DFT results

formula	system	theory	remark	result
solid Fe(C5H4SiMe3)2 (C5H4SiMe3 has SMILES C[Si](C)(C)c1cc[cH-]c1)	molecular crystal, space group P21/c, 2 formula units per primitive cell	rev-vdW-DF2	this method missed its lab check on differences between like compounds; this functional's sublimation energies depend on the pseudopotentials	magnitude of the static lattice energy (vibrations neglected) 116.6 kJ mol⁻¹; sublimation enthalpy at 298 K from the static energy with a −2RT correction 111.7 kJ mol⁻¹; negative of the intermolecular lattice energy 127.1 kJ mol⁻¹; negative of the intramolecular strain energy in the crystal -10.4 kJ mol⁻¹
bare RuAl (110) substrate	C atom (bonded to 2 H, C and Al, and to Ru of the surface; C-C 1.53 Å, C-Al 2.01 Å, C-surface Ru 2.52 Å) of intact adsorbed AlEt3, adsorbed at a surface density of 1.00 × 10¹⁴ per cm²	r2SCAN+rVV10	-	C-H bond length (min) 1.10 angstrom; longest C-H bond distance 1.14 angstrom; height above the topmost non-hydrogen atom of the adsorbate-free surface 2.7 angstrom